DFT results

1. Mo3MnAl2C2 (P3m1), (11-20) surface, 7.4 Å film: DFT (PBEsol) DOS within ~0.2 eV of E_F 0.667 states/eV per atom, spin polarisation near the Fermi level -11.55 %, maximum local spin moment 2.377 μB